Q: What does ωB97X-D3(BJ) give for gaseous SnCl2I (name: dichloroiodotin)?
A: The zero-point energy E_ZP is 0.077 eV.

Q: What does RPBE//rev-vdW-DF2 give for the elementary step CO2* → CO* + O* on the Ru/Si-terminated (110) surface of RuSi in the CsCl structure type?
A: The intrinsic activation energy of the surface step, from the adsorbed reactant is 0.81 eV and the energy of the activated complex relative to the reactant in the gas phase is 0.89 eV.

Q: What does DFT (PBEsol) give for a substitutional Li dopant in hexagonal close-packed Ti (remark: this method missed its lab check)?
A: The defect relaxation volume is -2.0 Å³, the dE_f/dε for biaxial strain in the (001) plane, tension positive is 19 meV/% and the strain derivative of the defect formation energy under uniaxial tension along [100] is 5 meV/%.

Q: What does PBEsol on r²SCAN geometries give for Ti replacing Ga at the coherent twin interface with (111) twin plane in cubic GaSb (space group F-43m) (rotational twin, charge state +1) (remark: not checked against measurements)?
A: The dopant segregation energy at the site closest to the fault plane, taken from the side of the polar fault with the lower dopant energy, negative values meaning segregation is favored is -0.094 eV.

Q: What does ωB97M-V//PBE0-D3(BJ) give for the gas-phase reaction [LuBr3]2 → 2 LuBr3 (remark: not checked against measurements)?
A: The ΔH_diss at 298 K is 209.6 kJ mol⁻¹, the Gibbs free energy change of the reaction at 298 K and 1 bar is 156 kJ mol⁻¹, the Gibbs free energy change of the reaction at 500 K and 1 bar is 117 kJ mol⁻¹ and the Gibbs free energy change of the reaction at 700 K and 1 bar is 77 kJ mol⁻¹.

Task: estimate the r²SCAN+rVV10 result for InMe3 adsorbed on bare TiN(111), ending in Ti (coverage 1.08 per nm², reacted: split into InCH3 (on Ti) and 2 × CH3 (on Ti), 2 In-C bonds opened) (remark: may include a change of the slab's magnetic state; the slab's magnetism is unchecked; the slab's magnetism is probably much exaggerated).
Answer: nonlocal dispersion contribution to the adsorption energy -0.56 eV

Q: What does B2GP-PLYP-D3(BJ)//ωB97X-D3(BJ) give for gaseous TaH (name: tantalum monohydride) (remark: not checked against measurements)?
A: The anion vertical electron detachment energy (VEDE) is 0.74 eV.

Task: estimate the LAK on r²SCAN geometries result for an O atom (bonded to 1 Ga and 2 Zn; 3.03 Å from the defect) at an O vacancy holding one H (charge -1; as H on metal; the missing O was bonded to 2 In and 1 Ga; nearest metals Ga at 1.5 Å, In at 1.8 Å, In at 2.3 Å, Zn at 3.1 Å and Zn at 3.2 Å) in non-crystalline InGaZnO4 formed by cooling at 3 kelvin per picosecond (remark: such values missed their lab check; a learned potential made the glass; it may ionize in a larger cell; metals trap two of the electrons, and in HSE06 such forms are almost never as stable as charge +1).
Answer: ¹⁷O quadrupolar coupling constant C_Q 5.12 MHz

Task: estimate the DFT (LDA) result for tetragonal (P42/nmc) HfO2:La with La at a cation-site fraction of 6.25% and compensating V_O at an O-site fraction of 1.56% (on a (111) polar-phase template at -2% epitaxial strain, in its own energetically favored orientation, one Hf30La2O63 quasirandom configuration) (remark: not checked against measurements; the tetragonal cell is distorted, and is tetragonal only on average).
Answer: minimum pseudocubic lattice parameter 5.031 angstrom, intermediate pseudocubic lattice parameter 5.056 angstrom and largest of the three pseudocubic cell lengths 5.101 angstrom

Task: estimate the DFT (LDA) result for ZrO2 (polar orthorhombic, Pca2_1) co-doped with La on 3.12% and Al on 3.12% of cation sites, with charge-compensating vacancies on 1.56% of the O sublattice (0 GPa, Zr30LaAlO63 quasirandom supercell, single configuration) (remark: not checked against measurements).
Answer: B_H 193 GPa and G_VRH 100 GPa

Task: estimate the DFT (r2SCAN) result for an O atom (bonded to 2 In and 2 Zn at 1.94 to 2.19 Å) in amorphous In-Zn oxide (In:Zn = 5:1) (defect-free, quenched sample 1) (remark: such values missed their lab check; a learned potential made the glass).
Answer: ¹⁷O quadrupolar coupling constant C_Q -1.50 MHz and electric-field-gradient (EFG) asymmetry η 0.79

Task: estimate the r²SCAN+rVV10 result for one Al adatom at the A step of Cu(111), the step with a square microfacet (remark: this method missed its lab check on metal adatoms).
Answer: adsorption energy at the step foot, relative to the free atom (negative = bound) -4.246 eV

Q: What does r²SCAN ΔSCF give for an In atom (with a share of the trapped electrons; neighbours O at 2.08, 2.17, 2.18 and 2.22 Å; nearest metal Zn at 2.65 Å; 1.86 Å from the defect) at an O vacancy (charge 0; the missing O was bonded to 3 In and 1 Zn; nearest metals Zn at 1.8 Å, In at 1.9 Å, In at 2.1 Å, In at 2.2 Å and In at 3.6 Å) in amorphous In-Ga-Zn oxide (In:Ga:Zn = 2:1:1) (remark: not checked against measurements; a learned potential made the glass; includes a lasting rearrangement of the glass)?
A: The ΔBE(In 3d) relative to the In mean in the defect-free film is -0.45 eV.

Q: What does HSE06 ΔSCF on r²SCAN geometries give for a complex of a C-for-B substitution and a vacancy on the B sublattice in c-BN (charge -2, atom: C with 4 N at 1.39 to 1.57 Å, part of the defect) (remark: such values missed their lab check)?
A: The C 1s binding energy minus that of carbon substituting for nitrogen in charge state -1 is 7.57 eV.

Task: estimate the RPBE on r²SCAN+rVV10 geometries result for a short-circuited Ag(111)/HfO2(001)/Ag(111) capacitor with a polar Pca2_1 film (8 cation layers thick, fcc Ag strained to match the film, abrupt interfaces, single domain, polarization referenced to cubic fluorite) (remark: not checked against measurements).
Answer: out-of-plane E-field in the film (negative if depolarizing) -2.1 MV/cm

Q: What does DFT (r2SCAN) give for an interstitial Ta atom in 4H-SiC (4H, q = -1)?
A: The average partial charge from Bader analysis of 3 silicon atoms 4.0 Å away from the defect center is 2.79 e and the Bader partial charge q on one carbon atom lying 4.8 Å from the defect center is -2.75 e.

Task: estimate the HISS result for an O vacancy with added 2 H near the interface of SiO2 on the polar faces of 4H-SiC (0.9 Å into the a-SiO2 from interface 1, (0001) Si face of 4H-SiC in contact with SiO2) (remark: one site in one model; the passivant doesn't stay bonded at the defect; not checked against measurements).
Answer: −ΔE for the capture of 2 free H atoms, with q = +2 before and after capture 6.20 eV and binding energy (positive if bound) relative to 2 free H atoms (Fermi level at the VBM of 4H-SiC) 6.20 eV

Q: What does DFT (r2SCAN) give for an O atom (bonded to 1 In and 3 Zn at 1.91 to 2.26 Å) in amorphous 1:1:2 indium-gallium-zinc oxide (quenched sample no. 5, free of defects) (remark: such values missed their lab check; a learned potential made the glass)?
A: The ¹⁷O quadrupolar coupling constant C_Q is 2.39 MHz and the electric-field-gradient (EFG) asymmetry η is 0.34.

Task: estimate the DFT (r2SCAN) result for vacancy-compensated La-doped Pca2₁ Hf0.5Zr0.5O2, La on 6.25% of cation sites and vacancies on 1.56% of O sites (biaxially strained (+1%) (111) film, single Hf15Zr15La2O63 SQS, coherent polarization reversal, O-crossing path through Pbcm (cation planes traversed)) (remark: the same calculation in r2SCAN+rVV10 missed its lab check; real films switch at far lower fields).
Answer: intrinsic coercive field from the maximum slope of the switching path, forward 17.6 MV/cm and intrinsic switching field from the maximum slope of the energy path, backward 16.5 MV/cm

Task: estimate the DFT (r2SCAN) result for an O atom (bonded to 1 In and 2 Ga; 2.89 Å from the defect) at an O vacancy (charge 0; the missing O was bonded to 1 In, 1 Ga and 2 Zn; nearest metals Ga at 1.7 Å, Zn at 1.8 Å, Zn at 1.9 Å, In at 2.6 Å and Ga at 3.3 Å) in amorphous 3:1:2 indium-gallium-zinc oxide (remark: not checked against measurements; a learned potential made the glass; with the core hole its sign may differ).
Answer: initial-state ΔBE(O 1s) vs. the O mean in the defect-free film 0.25 eV and O 1s binding energy shift in the initial-state approximation, relative to the same atom without the defect -0.02 eV

Q: What does PW6B95-D3(BJ)//ωB97X-D3(BJ) give for the gas-phase protolysis RuCp2 + HCl → RuCpCl + CpH (remark: the same calculation in ωB97M-V missed its lab check on transition metals' reaction enthalpies)?
A: The enthalpy of reaction at 298 K is 195.8 kJ mol⁻¹.

Q: What does HSE06 on r²SCAN+rVV10 geometries give for an unsupported 3-cation-layer HfO2 (111) slab cleaved from the monoclinic P21/c phase (exchange of one O for 2 F on both faces, 4 per face per 49 Å² cell) (remark: not checked against measurements)?
A: The surface formation energy (mean of both faces, relative to the crystal and free HF and H2O at 0 K) is -0.65 J/m^2, the energy with respect to the bulk monoclinic (P21/c) phase and isolated HF and H2O molecules at 0 K is -329.9 meV per cation, the ΔE per O → 2 F exchange vs. the bare slab (HF in, H2O out, negative if favorable) is -1.503 eV, the absolute value of the vacuum-level discontinuity across the film is 0.00 eV and the ionisation potential shift relative to the clean slab (measured from the bulk valence band maximum, averaged over the two faces) is 2.54 eV.

Task: estimate the DFT (r2SCAN) result for a Si dangling bond (backed by two N and one O) near the interface of Si4O5N2 on Si(001) (4.1 Å into the amorphous Si4O5N2 from interface 1) (remark: one site in one model; one charge is only metastable; the same calculation in HSE06 missed its lab check).
Answer: +1/0 trap level above the silicon valence band edge -0.46 eV and 0/-1 trap level above the silicon valence band edge 1.07 eV

Task: estimate the r²SCAN+rVV10 result for H2 adsorbed on a full inhibitor layer of bis(dimethylamino)dimethylsilane (bound by SiMe2(NMe2)2 → SiC4H12N* + C2H6N*; 1.3 per nm²) on clean W(110) (1.48 nm² surface unit cell).
Answer: d_min(H_mol–H_surf) 2.65 angstrom and net charge of the adsorbed molecule by Bader charge analysis 0.00 e